Simulation summary

- CsAlAsH in P3m1: HISS V/N 25 Å³/atom
- La2FeRuAl6 in P4/mmm, 1 + 1 superlattice: HSE theoretical band-gap energy 0.0 eV
- Cu₂MoNi₃Pd₂ in #6, superlattice with 2/2 periodicity: GGA-PBEsol V/N 12 Å³/atom
- As₄GeHg₂Sn in #82: DFT-LDA (remark: doubtful: it includes the strain energy of another functional's geometry) ΔHf 0.0 eV/atom
- AlSnTi₆ in #187, superlattice with 1/1 periodicity: rSCAN (remark: doubtful: it includes the strain energy of another functional's geometry) ΔHf -0.3 eV/atom
- AlAs₂GaIn₂N₂ in #7, superlattice with 2/2 periodicity: rSCAN N(E) within ~0.4 eV of EF 0.078 states/eV per atom
- Cd₂Ni₃Pd₃ in #164, superlattice with 2/2 periodicity: MACE-MPA-0 (machine-learned potential) ΔHf -0.1 eV/atom
- As₂MoNb in #44, superlattice with 1/1 periodicity: mBEEF theoretical band-gap energy 0.0 eV